Mg2GeS4 (P-3m1) (on the lattice of Mg2SiS4) was studied in TASK (remark: doubtful), where its effective mass of electrons equals 0.40 m₀.
Mg1 Se1 Sn1 Te1 (No. 186) was studied in HSE06 hybrid DFT, where its effective mass of electrons equals 0.33 m₀.
Ag2 As2 Au1 K3 (No. 1) was studied in DFT (PBEsol), where its effective mass of electrons equals 0.22 m₀.
Within HSE06 hybrid DFT, Cu3TaS3Te (R3m) (-2% uniaxial strain along [1-100]) is found to have an effective mass of electrons of 1.05 m₀.
Ge3SeTe2 (P3m1) was studied in WC, where its effective mass of electrons equals 0.27 m₀.
S (Cmme) was studied in PBEsol+D3, where its effective mass of electrons equals 0.31 m₀.
Within r2SCAN+D3(BJ), C5H5Cl3Ti (No. 11) (remark: doubtful) is found to have an effective mass of electrons of 4.32 m₀.
3R-MoS2 (R3m) (+3% shear strain between [1-100] and [0001]) was studied in DFT-LDA (remark: doubtful), where its effective mass of electrons equals 0.58 m₀. Experiment gives MoS2 (P63/mmc) an electron mass of 0.85 m_e (approximate, electron-doped surface layer, density of order 1e13 cm-2, ARPES).
Within HSE06 hybrid DFT, In2 Sn1 Te1 (No. 122) (remark: doubtful: the gap is so narrow that the bands may be inverted) is found to have an effective mass of electrons of 0.02 m₀.
Within DFT (PBEsol), SrBi2O6 (P-31m) (at 7.5 GPa) is found to have an effective mass of electrons of 0.36 m₀.
Within HSE06+D3(BJ), C8H10N2 (P21/c) (at 8 GPa) (remark: doubtful) is found to have an effective mass of electrons of 1.17 m₀.
Within r2SCAN meta-GGA, C6H18Cr2N12 (No. 148) is found to have an effective mass of electrons of 4.03 m₀.
CuFeBr2I2 (P1) was studied in HSE03 (remark: doubtful), where its effective mass of electrons equals 6.98 m₀.
Al1 La1 O6 Sc1 Y1 (No. 146) (uniaxially strained by -1.5% along [11-20], zero transverse strain) was studied in r2SCAN+rVV10 (remark: doubtful), where its effective mass of electrons equals 3.29 m₀.
Within r2SCAN meta-GGA, C4H7I2NTe2 (No. 9) (uniaxial strain ε = +1.2% along [001]) (remark: doubtful) is found to have an effective mass of electrons of 2.61 m₀.
Al1 Ga5 P2 Sb4 (No. 5) (-1.6% (001) biaxial strain) was studied in DFT (PBEsol), where its effective mass of electrons equals 0.07 m₀.